Computed values

[DFT-r2SCAN] La2ZnAl2 (C2/m): field gradient Vzz (Zn) = 2.41 ×10²¹ V/m², field gradient's asymmetry (Zn) = 0.73, quadrupole coupling size (Zn) = 7.11 MHz, highest NQR line (Zn) = 1.97 MHz
[DFT-r2SCAN] PtPd6Cr2 (Fmmm, No. 69): field gradient Vzz (Pt) = -2.51 ×10²¹ V/m², field gradient's asymmetry (Pt) = 0.46
[DFT-r2SCAN] PtPd3Zr4 (Pm, No. 6): field gradient Vzz (Pt) = 23.0 ×10²¹ V/m², field gradient's asymmetry (Pt) = 0.05
[DFT-r2SCAN] Zn5Pt4Ca2 (Fmmm, No. 69): field gradient Vzz (Pt) = -8.56 ×10²¹ V/m², field gradient's asymmetry (Pt) = 0.05
[r2SCAN+rVV10] Ba2AuTe3 (Cmcm): field gradient Vzz (Au) = -3.87 ×10²¹ V/m², field gradient's asymmetry (Au) = 0.72, quadrupole coupling size (Au) = 51.1 MHz, highest NQR line (Au) = 27.7 MHz
[DFT-r2SCAN] PtPd2Co (P4mm, No. 99): field gradient Vzz (Pt) = 5.46 ×10²¹ V/m², field gradient's asymmetry (Pt) = 0.00
[DFT-r2SCAN] Ir4NiFe3 (I4/mmm, No. 139): field gradient Vzz (Ir) = 11.3 ×10²¹ V/m², field gradient's asymmetry (Ir) = 0.40
[r2SCAN+U] perovskite samarium nickelate (Pnma, No. 62): field gradient Vzz (Ni) = -0.74 ×10²¹ V/m², quadrupole coupling size (Ni) = 2.91 MHz, highest NQR line (Ni) = 1.59 MHz
[DFT-r2SCAN] IrRuSrP2 (I-4m2, No. 119): field gradient Vzz (Ru) = 1.71 ×10²¹ V/m²
[DFT-r2SCAN] La7IrPt4 (Cm): field gradient Vzz (Ir) = -2.19 ×10²¹ V/m², field gradient's asymmetry (Ir) = 0.39, quadrupole coupling size (Ir) = 43.2 MHz, highest NQR line (Ir) = 22.1 MHz
[r2SCAN+rVV10] LaYSb (P4/nmm): field gradient Vzz (La) = -4.49 ×10²¹ V/m², field gradient's asymmetry (La) = 0.00, quadrupole coupling size (La) = 22.4 MHz, highest NQR line (La) = 4.79 MHz
[r2SCAN+rVV10] Hg2TlLiBr6 (C2/c, No. 15): field gradient Vzz (Hg) = 13.3 ×10²¹ V/m², field gradient's asymmetry (Hg) = 0.35, quadrupole coupling size (Hg) = 125 MHz, highest NQR line (Hg) = 63.7 MHz
[DFT-r2SCAN] Fe5Pt4 (I4/mmm): field gradient Vzz (Pt) = 3.20 ×10²¹ V/m², field gradient's asymmetry (Pt) = 0.85
[DFT-r2SCAN] PtIrCo6 (P-6m2, No. 187): field gradient Vzz (Ir) = -0.83 ×10²¹ V/m², field gradient's asymmetry (Ir) = 0.00, quadrupole coupling size (Ir) = 16.3 MHz, highest NQR line (Ir) = 8.16 MHz, field gradient Vzz (Pt) = 0.35 ×10²¹ V/m², field gradient's asymmetry (Pt) = 0.00
[r2SCAN+rVV10] Pt2PaCsSb2 (P-3m1, No. 164): field gradient Vzz (Pt) = 47.2 ×10²¹ V/m², field gradient's asymmetry (Pt) = 0.00
[DFT-r2SCAN] BaIrH5 (Pna21): field gradient Vzz (Ir) = -28.4 ×10²¹ V/m², field gradient's asymmetry (Ir) = 0.23
[DFT-r2SCAN] GaPt2ScLa (I-4m2, No. 119): field gradient Vzz (Pt) = 33.8 ×10²¹ V/m², field gradient's asymmetry (Pt) = 0.73
[DFT-r2SCAN] Ca8Zn2Ga (Cm): field gradient Vzz (Zn) = -1.28 ×10²¹ V/m², field gradient's asymmetry (Zn) = 0.76, quadrupole coupling size (Zn) = 3.78 MHz, highest NQR line (Zn) = 1.04 MHz, field gradient Vzz (Ga) = 6.95 ×10²¹ V/m², field gradient's asymmetry (Ga) = 0.12
[DFT-r2SCAN] IrY8 (P-62m, No. 189): field gradient Vzz (Ir) = 22.5 ×10²¹ V/m², field gradient's asymmetry (Ir) = 0.00, quadrupole coupling size (Ir) = 445 MHz, highest NQR line (Ir) = 222 MHz
[DFT-r2SCAN] TiAuIn (P63/mmc): field gradient Vzz (Au) = -11.1 ×10²¹ V/m², field gradient's asymmetry (Au) = 0.00
[DFT-r2SCAN] PtTa8 (Fmmm, No. 69): field gradient Vzz (Pt) = -6.60 ×10²¹ V/m², field gradient's asymmetry (Pt) = 0.21
[DFT-r2SCAN] IrMn3 (P4/mmm, No. 123): field gradient Vzz (Ir) = 0.82 ×10²¹ V/m², field gradient's asymmetry (Ir) = 0.00, quadrupole coupling size (Ir) = 16.2 MHz, highest NQR line (Ir) = 8.08 MHz
[DFT-r2SCAN] VIrPdO6 (P-31c, No. 163): field gradient Vzz (Ir) = -5.44 ×10²¹ V/m², field gradient's asymmetry (Ir) = 0.00, quadrupole coupling size (Ir) = 107 MHz, highest NQR line (Ir) = 53.7 MHz
[DFT-r2SCAN] Pd8AuGa2 (Immm): field gradient Vzz (Au) = 3.64 ×10²¹ V/m², field gradient's asymmetry (Au) = 0.57, quadrupole coupling size (Au) = 48.1 MHz, highest NQR line (Au) = 25.3 MHz
[DFT-r2SCAN] AuEu2Ge3 (Fmmm, No. 69): field gradient Vzz (Au) = 24.2 ×10²¹ V/m², field gradient's asymmetry (Au) = 0.04, quadrupole coupling size (Au) = 320 MHz, highest NQR line (Au) = 160 MHz
[DFT-r2SCAN] InAu4Cu4 (I4/m, No. 87): field gradient Vzz (Au) = -4.82 ×10²¹ V/m², field gradient's asymmetry (Au) = 0.73
[DFT-r2SCAN] AlZnPt2Ba (I-4m2, No. 119): field gradient Vzz (Pt) = -13.4 ×10²¹ V/m², field gradient's asymmetry (Pt) = 0.24
[r2SCAN+rVV10] Cs8AuI4Cl3 (R-3m): field gradient Vzz (Au) = -2.06 ×10²¹ V/m², field gradient's asymmetry (Au) = 0.00, quadrupole coupling size (Au) = 27.3 MHz, highest NQR line (Au) = 13.6 MHz
[DFT-r2SCAN] CoRuIr2 (I4/mmm): field gradient Vzz (Ir) = 3.39 ×10²¹ V/m², field gradient's asymmetry (Ir) = 0.00, quadrupole coupling size (Ir) = 66.9 MHz, highest NQR line (Ir) = 33.5 MHz
[DFT-r2SCAN] Zn2Au2Pd3 (C2/m, No. 12): field gradient Vzz (Au) = 11.7 ×10²¹ V/m², field gradient's asymmetry (Au) = 0.13, quadrupole coupling size (Au) = 154 MHz, highest NQR line (Au) = 77.4 MHz
[DFT-r2SCAN] SnAuSr (P-6m2, No. 187): field gradient Vzz (Au) = 45.7 ×10²¹ V/m², field gradient's asymmetry (Au) = 0.00
[DFT-r2SCAN] Zn7AuCu5 (Imm2, No. 44): field gradient Vzz (Au) = 4.22 ×10²¹ V/m², field gradient's asymmetry (Au) = 0.04, quadrupole coupling size (Au) = 55.8 MHz, highest NQR line (Au) = 27.9 MHz